Computed values

## Ac₅Ru₂O₁₂ (C2/m, No. 12)
HSE06 results
calculated band gap E_g: 1.77 eV

## Rb₃NaTi₂Cl₉ (Cm, No. 8)
r2SCAN+U+rVV10 shifted to the HSE06 gap results
long-wavelength limit of the optical refractive index n_∞: 2.04
electronic contribution to the dielectric constant: 4.16
RI at 589 nm: 1.68
optical birefringence (λ → ∞): 0.218
Δn at 589 nm: 0.046
direct absorption onset at α = 1 μm⁻¹: 0.91 eV

## NaTl₂CaBr₅ (Cmc2₁, No. 36)
r2SCAN+rVV10 results
average Na Bader charge: 0.86 e
average Tl Bader charge: 0.70 e
average Ca Bader charge: 1.57 e
average Br Bader charge: -0.76 e

## Na₄GaCl₅ (C2/m, No. 12)
r²SCAN results
Ga 4s orbital occupancy per atom: 1.9
centroid of the occupied Ga 4s PDOS (E_VBM = 0): -2.51 eV
Ga 4p orbital occupancy per atom: 0.9
Cl 3p orbital occupancy per atom: 5.7
centroid of the occupied Cl 3p PDOS (E_VBM = 0): -2.39 eV

## Sr₃Ti₂VO₈ (P3̄m1, No. 164)
r2SCAN+U results
ρ: 4.50 g cm⁻³

## ilmenite-type CoMnO₃
r2SCAN+U results
average Co Bader charge: 1.44 e
average Mn Bader charge: 2.00 e
average O Bader charge: -1.15 e

## SrAgSb₂ (Pnma, No. 62)
r2SCAN+rVV10 results
avg. Im ε_inter for λ from 800 to 2500 nm: 23

## ScNb₂Al₄ (I4/mmm, No. 139)
r²SCAN results
avg. Im ε_inter for λ from 800 to 2500 nm: 31

## K3Hg2CdF9 (P-3m1)
r²SCAN results
enthalpy of formation: -2.31 eV atom⁻¹

## Sc4CoIn (Immm)
r²SCAN results
In 5p orbital occupancy per atom: 3.0
indium 5p band centre (filled states only, Fermi level at zero): -1.69 eV

## Y₂RhPtGa₄ (Amm2, No. 38)
r²SCAN results
optical dielectric constant (real part, 633 nm): -0.83
absorptive part ε_2 of the complex permittivity for 633 nm light: 21

## In3AsTeSe2 (Cm)
r2SCAN+rVV10 results
energy separation between the two highest valence bands: 0.38 eV

## La₂NiIr₃Sn₄ (P4̄m2, No. 115)
r²SCAN results
(ρλ)_max (worst transport axis): 55.3 ×10⁻¹⁶ Ω m²

## CuCdF₅ (P1̄, No. 2)
r²SCAN results
total magnetic moment per atom: 0.00 Bohr magnetons per atom

## Sr3Pt4Ge4 (Immm)
r²SCAN results
reflectance at a wavelength of 450 nm: 47 %
reflectance at a wavelength of 550 nm: 52 %
reflectance at a wavelength of 633 nm: 52 %
reflectance at a wavelength of 650 nm: 53 %

## MgPtSc₂O₆ (R3̄, No. 148)
r2SCAN shifted to the HSE06 gap results
direct absorption onset at α = 1 μm⁻¹: 4.08 eV
calculated offset of the absorption onset above the band gap: 0.10 eV
direct absorption onset at α = 10 μm⁻¹: 4.42 eV
direct absorption coefficient at 589 nm: 0.00 per μm
maximum theoretical PV efficiency for a 0.5-micrometer-thick absorber (direct absorption only): 0.0 %

## Tl₃CeSb₃Se₈ (R3̄m, No. 166)
r2SCAN+rVV10 results
cell volume per atom: 29.9 Å³/atom

## Ba2SrCr2O8 (P1)
r2SCAN+U results
modulus of rigidity (G): 32.6 GPa
Young's modulus: 86.0 GPa
Poisson's coefficient ν: 0.32
ρ: 5.03 g cm⁻³
bulk modulus: 78.8 GPa
elastic anisotropy (universal index): 0.82

## lithium ruthenate (Li₂RuO₃) (C2/c, No. 15)
r²SCAN results
b-axis electron effective mass: 0.74 m₀
effective electron mass in the a direction: 4.1 m₀

## Ag2Au4Ga (Cmmm)
r²SCAN results
silver 4d density of states at the Fermi energy per eV per silver atom: 0.046
gold 5d density of states at the Fermi energy per eV per gold atom: 0.098
gallium 4s density of states at the Fermi energy per eV per gallium atom: 0.066
gallium 4p density of states at the Fermi energy per eV per gallium atom: 0.56

## Mn₂Te₃ (C2/m, No. 12)
r2SCAN+rVV10 results
average Mn Bader charge: 0.94 e
average Te Bader charge: -0.63 e

## HgFe₂Cl₈ (C2/m, No. 12)
r2SCAN+U+rVV10 results
total magnetic moment per atom: 0.00 Bohr magnetons per atom

## Yb₄Ni₁₀Ga₂₁ (C2/m, No. 12)
r²SCAN results
(ρλ)_max (worst transport axis): 60.5 ×10⁻¹⁶ Ω m²

## Sc₆NiSe₂ (P6̄2m, No. 189)
r²SCAN results
d ln M/d ln V: 0.96
bulk modulus: 81.7 GPa